First-principles data

Compound & Symmetry & System & Method & Work function [eV] \\
\hline
(210) Nb$_3$GaSi surface & #65 & - & r2SCAN meta-GGA & 4.27 \\
(01$\bar{1}$5) Ho$_2$Fe$_3$Al surface & #166 & - & r2SCAN meta-GGA & 3.41 \\
(117) MnFe$_4$ surface & #69 & - & r2SCAN meta-GGA & 4.33 \\
(100) TaS$_3$ surface & #12 & - & r²SCAN+rVV10 & 4.69 \\
(20$\bar{1}$) SrPd$_3$P$_2$ surface & #12 & - & r2SCAN meta-GGA & 3.80 \\
L10 CoPt & P4/mmm & (100) surface & r2SCAN meta-GGA & 4.67 \\
(101) Sc$_2$GaAs surface & #63 & - & r2SCAN meta-GGA & 4.00 \\
Fe6Ga & C2/m & (11-2) surface & r2SCAN meta-GGA & 4.74 \\